Simulation summary

thermal ALD of PtSi on Si-terminated PtSi(011) (axes b < a < c) from Pt(CH3)2(cod), then Si2H6, doses: 10 Pa for 2 s then 100 Pa for 10 s, with 5 s purges, cod: 1,5-cyclooctadiene | a mean-field microkinetic model on rev-vdW-DF2 (worse than guessing on published processes) (remark: this model missed its lab check; growth from the precursor alone may be false; the model has no sink for the precursor's carbon, so any that stays limits growth; saturation is unsure, as dense layers rebuild the surface; no growth of PtSi, with solid C favoured; that may be false, as this functional puts deposition too far uphill) | net Pt atom uptake per ALD cycle at 200 °C: 0.00 atoms/nm² | net Si atom uptake per ALD cycle at 200 °C: 0.00 atoms/nm² | net Pt atom uptake per ALD cycle at 300 °C: 0.00 atoms/nm² | net Si atom uptake per ALD cycle at 300 °C: 0.00 atoms/nm² | net Pt atom uptake per ALD cycle at 400 °C: 0.00 atoms/nm² | net Si atom uptake per ALD cycle at 400 °C: 0.00 atoms/nm²